Computed values

monoclinic CaNd2Ga2O7 in No. 9 was studied in r²SCAN (remark: 4f moments left out), where its total magnetic moment per atom equals 0.00 Bohr magnetons per atom.